First-principles data

| crystal | space group | functional | result |
|---|---|---|---|
| tetragonal Na2TaPN4 | #82 | r2SCAN meta-GGA | Ta 5d orbital occupancy per atom 2.9; centroid of the occupied Ta 5d PDOS (E_VBM = 0) -3.42 eV; P 3p orbital occupancy per atom 1.1; centroid of the occupied P 3p PDOS (E_VBM = 0) -5.13 eV; N 2p orbital occupancy per atom 4.3; centroid of the occupied N 2p PDOS (E_VBM = 0) -2.56 eV |
| Ba2PmSbO6 | Fm-3m | r2SCAN meta-GGA | Ba 5p orbital occupancy per atom 5.9; centroid of the occupied Ba 5p PDOS (E_VBM = 0) -10.91 eV; Pm 5d orbital occupancy per atom 1.5; centroid of the occupied Pm 5d PDOS (E_VBM = 0) -2.38 eV; Sb 5s orbital occupancy per atom 0.7; centroid of the occupied Sb 5s PDOS (E_VBM = 0) -7.05 eV |